Compound; Symmetry; Functional; Remark; Formation enthalpy [eV per atom]
MoMnFeAl; F-43m, No. 216; vdW-DF-C09; -; -0.22
MnRh2S4; Fd-3m; vdW-DF2; -; -0.67
TaW3S5Te3; P3m1; SCAN+rVV10; -; -0.59
Ti2Ta2CoAl7; Imm2, No. 44; SevenNet-l3i5 (machine-learned potential); -; -0.39
Mg2Ir2Ga3; C2/m, No. 12; TPSS; doubtful: it includes the strain energy of another functional's geometry; -0.45
Ni7Pd2; P-31m, No. 162; PBEsol; -; 0.06
Cd3MgS2Se2; Cmmm, No. 65; SOGGA11; -; -0.73
CaPt2AlSn; P4/nmm; MS-B86bl; -; -0.88
NbCu4; I4/m, No. 87; PET-OMat-S (machine-learned potential); -; 0.13
Ir2RhSe8; P-1; rSCAN; doubtful: it includes the strain energy of another functional's geometry; -0.39
PuSi3; P4/mmm, No. 123; SevenNet-0 (machine-learned potential); -; -0.36
La4Zn2Al; R-3m, No. 166; AM05; doubtful: it includes the strain energy of another functional's geometry; -0.17